DFT-HSE06 predicts that a neutral Al-on-Au antisite (5-fold site) in Ca2Au3Zn4Al in P-4m2 (30-atom cell) has a D(E) averaged from about 0.4 eV below to about 0.4 eV above EF of 0.357 states/eV per atom.